* amorphous InGaZnO4, In atom (neighbours O at 2.11, 2.11, 2.12 and 2.17 Å; nearest metal Zn at 3.06 Å; 2.14 Å from the defect) at an O vacancy (charge +1; the missing O was bonded to 2 In, 1 Ga and 1 Zn; nearest metals In at 2.1 Å, In at 2.2 Å, Ga at 2.4 Å, Zn at 2.5 Å and In at 3.2 Å): LAK on r²SCAN geometries (remark: not checked against measurements; a learned potential made the glass; the isotropic part lacks core polarization; this form is never the stable one in HSE06) isotropic ¹¹⁵In hyperfine coupling 1331 MHz, principal ¹¹⁵In hyperfine value (smallest in size) 1275 MHz, principal ¹¹⁵In hyperfine value (middle in size) 1280 MHz, principal ¹¹⁵In hyperfine value (largest in size) 1437 MHz
* non-crystalline In-Zn oxide of metal composition In:Zn = 2:1, In atom (neighbours O at 2.13, 2.16, 2.18, 2.27, 2.28 and 2.31 Å; nearest metal Zn at 3.08 Å; 5.89 Å from the defect) at an O vacancy (charge +1; the missing O was bonded to 2 In and 1 Zn; nearest metals Zn at 2.0 Å, In at 2.0 Å, In at 2.0 Å, In at 3.6 Å and Zn at 3.6 Å): r²SCAN (remark: not checked against measurements; a learned potential made the glass; the structure isn't a minimum in HSE06; it may ionize in a larger cell; this method's Ga and In couplings were 30 to 70% too small in two measured radicals; the isotropic part lacks core polarization; this form is never the stable one in HSE06) isotropic ¹¹⁵In hyperfine coupling 54.1 MHz, principal ¹¹⁵In hyperfine value (smallest in size) 52.2 MHz, principal ¹¹⁵In hyperfine value (middle in size) 52.6 MHz, principal ¹¹⁵In hyperfine value (largest in size) 57.5 MHz
* amorphous In-Ga-Zn oxide (In:Ga:Zn = 1:2:1), In atom (neighbours O at 2.10, 2.14, 2.16 and 2.17 Å; nearest metal Ga at 2.98 Å; 1.85 Å from the defect) at an O vacancy (charge +1; the missing O was bonded to 1 In and 2 Ga; nearest metals Ga at 1.7 Å, In at 1.8 Å, Ga at 2.8 Å, Zn at 3.3 Å and Ga at 3.4 Å): LAK on r²SCAN geometries (remark: not checked against measurements; a learned potential made the glass; the isotropic part lacks core polarization; this form is never the stable one in HSE06) isotropic ¹¹⁵In hyperfine coupling 2148 MHz, principal ¹¹⁵In hyperfine value (smallest in size) 2080 MHz, principal ¹¹⁵In hyperfine value (middle in size) 2083 MHz, principal ¹¹⁵In hyperfine value (largest in size) 2280 MHz
* amorphous 1:4:1 indium-gallium-zinc oxide, In atom (neighbours O at 2.10, 2.14, 2.18, 2.19 and 2.28 Å; nearest metal Ga at 2.97 Å; 5.08 Å from the defect) at an O vacancy (charge +1; the missing O was bonded to 1 In and 2 Ga; nearest metals In at 1.6 Å, Ga at 2.6 Å, Ga at 3.1 Å, Zn at 3.3 Å and Ga at 3.4 Å): r²SCAN (remark: not checked against measurements; a learned potential made the glass; this method's Ga and In couplings were 30 to 70% too small in two measured radicals; the isotropic part lacks core polarization; this form is never the stable one in HSE06) isotropic ¹¹⁵In hyperfine coupling 64.5 MHz, principal ¹¹⁵In hyperfine value (smallest in size) 64.1 MHz, principal ¹¹⁵In hyperfine value (middle in size) 64.4 MHz, principal ¹¹⁵In hyperfine value (largest in size) 65.0 MHz
* amorphous 3:1:2 indium-gallium-zinc oxide, In atom (neighbours O at 2.07, 2.10, 2.14 and 2.22 Å; nearest metal Zn at 3.23 Å; 2.11 Å from the defect) at an O vacancy (charge +1; the missing O was bonded to 2 In and 1 Ga; nearest metals Ga at 1.7 Å, In at 2.1 Å, In at 2.4 Å, Ga at 3.4 Å and Zn at 3.5 Å): LAK on r²SCAN geometries (remark: not checked against measurements; a learned potential made the glass; the isotropic part lacks core polarization; this form is never the stable one in HSE06) isotropic ¹¹⁵In hyperfine coupling 762 MHz, principal ¹¹⁵In hyperfine value (smallest in size) 734 MHz, principal ¹¹⁵In hyperfine value (middle in size) 737 MHz, principal ¹¹⁵In hyperfine value (largest in size) 814 MHz